DFT results

amorphous InGaZnO4, Zn atom (bonded to 4 O; 2.48 Å from the defect) at interstitial H (charge -1; as a hydroxyl; nearest metals Zn at 2.5 Å, Ga at 2.6 Å, Ga at 2.6 Å, Zn at 2.7 Å and In at 3.0 Å); HSE06 on r2SCAN geometries (remark: such values missed their lab check; a learned potential made the glass; it may ionize in a larger cell; metals trap two of the electrons, and in HSE06 such forms are almost never as stable as charge +1; includes a lasting rearrangement of the glass); electric quadrupole interaction constant C_Q(⁶⁷Zn) 19.8 MHz